r²SCAN on HSE06 geometries run on monoclinic HfO2 [P21/c], Lu on Hf's site next to Y on Hf's site, charge -1, spin 1/2, about C1 symmetry (remark: this charge is never the stable one) finished: spin population summed over all Hf atoms = -0.03 electrons, spin population summed over all Lu atoms = 0.01 electrons, spin population summed over all O atoms = 1.02 electrons, spin population summed over all Y atoms = -0.01 electrons